{"formula": "hexagonal Sc2PdAl3", "sg": "#194", "xc": "r2SCAN meta-GGA", "spontaneous magnetization [T]": 0.11, "spin polarization P at the Fermi energy [%]": 49}
{"formula": "cubic Sc2Co21B6", "sg": "#225", "xc": "r2SCAN meta-GGA", "spontaneous magnetization [T]": 1.16, "spin polarization P at the Fermi energy [%]": -57}
{"formula": "V4Cr3Ir", "sg": "P4/mmm", "xc": "r2SCAN meta-GGA", "spontaneous magnetization [T]": 0.076, "spin polarization P at the Fermi energy [%]": -47}
{"formula": "tetragonal CrBe12", "sg": "#139", "xc": "r2SCAN meta-GGA", "spontaneous magnetization [T]": 0.21, "spin polarization P at the Fermi energy [%]": -6, "experimental value": "saturation moment per atom = 0.023 μB (Mn12Th type)"}